| Crystal | Case | Theory | Remark | Result |
|---|---|---|---|---|
| N(CH3)3(ads) → CH3N(CH2)CH3(ads) + H(ads) on the Rh(111) surface | - | rev-vdW-DF2 | this method missed its lab check | activation barrier from the adsorbed reactant 0.70 eV; energy of the transition state relative to the gas-phase reactant -0.63 eV |
| NH3 on H-terminated Ge(110), all top-layer Ge dangling bonds capped by H | coverage 0.74 per nm², intact | RPBE-D3//r²SCAN+rVV10 | not checked against measurements | adsorption energy (negative if bound) -0.16 eV |
| MgO | O-site C (CO), neutral, 2 unpaired electrons, 1e20 defects/cm³ | r²SCAN + T-matrix and Boltzmann transport | this method missed its lab check; leaves out scattering by the defect's spin or reorientation; the change in the bonds probably reaches beyond the atoms calculated | lattice thermal conductivity at 300 K (free paths limited by boundaries to 20 nm) 17.5 W/(m K); lattice thermal conductivity at 300 K (free paths limited by boundaries to 100 nm) 27.6 W/(m K); lattice thermal conductivity at 300 K (free paths limited by boundaries to 1000 nm) 36.8 W/(m K) |
| vacancy-compensated Al-doped Pca2₁ Hf0.5Zr0.5O2, Al on 6.25% of cation sites and vacancies on 1.56% of O sites | stress-free, one quasi-random Hf15Zr15Al2O63 cell, uniform polarization reversal with the polar and spacer layers swapping roles | r²SCAN+rVV10 | - | mean travel of the anions relative to the cations 0.465 Å; effective charge of an anion over its travel -1.96 e |